LAK on r2SCAN geometries run on reduced-density amorphous InGaZnO4 (ρ = 4.75 g cm⁻³), In atom (bonded to 5 O at 2.09 to 2.13 Å), quenched sample no. 3, free of defects (remark: such values missed their lab check, which had only other elements; a learned potential made the glass) finished: ¹¹⁵In quadrupolar coupling constant C_Q = 175 MHz